According to LDA, Pb substituting for Bi in Sr4GaBi (C2/c) (1 in 4) has a DOS within ~0.4 eV of EF of 0.789 states/eV per atom.

At the r2SCAN level, SrCaMg2Hg4Al4 (C2/m) shows a DOS within ~0.4 eV of EF of 0.339 states/eV per atom and an alloy formation enthalpy from the P-3m1 parent compounds CaMgHg2Al2 and SrMgHg2Al2 of 5.591 meV atom⁻¹.